palladium silicide (#189), Cl(i), under 1 bar each of HCl and H2, if no compound forms / r2SCAN+rVV10 on rescaled r2SCAN geometries (remark: not checked against measurements) / log10 of the equilibrium concentration of dissolved Cl in atoms per host atom at 100 °C -46.6 / log10 of the equilibrium concentration of dissolved Cl in atoms per host atom at 400 °C -28.1 / log10 of the equilibrium concentration of dissolved Cl in atoms per host atom at 800 °C -19.5
vanadium (#229), Cl(i), under 1 bar each of HCl and H2, if no compound forms / RPBE on rescaled r2SCAN geometries (remark: not checked against measurements; run without spin, though r2SCAN would give the crystal moments) / log10 of the equilibrium concentration of dissolved Cl in atoms per host atom at 100 °C -37.1 / log10 of the equilibrium concentration of dissolved Cl in atoms per host atom at 400 °C -22.8 / log10 of the equilibrium concentration of dissolved Cl in atoms per host atom at 800 °C -16.1
tungsten mononitride (#221), Cl(i), Cl takes a site of N and pushes that atom out, under 1 bar of Cl2, if no compound forms / r2SCAN (remark: not checked against measurements; the lowest interstitial has a host atom off its site, which may take a high barrier to reach; in the undisturbed crystal it would dissolve less, bind to vacancies much more strongly and perhaps move faster) / log10 of the equilibrium concentration of dissolved Cl in atoms per host atom at 100 °C -45.1 / log10 of the equilibrium concentration of dissolved Cl in atoms per host atom at 400 °C -26.9 / log10 of the equilibrium concentration of dissolved Cl in atoms per host atom at 800 °C -18.4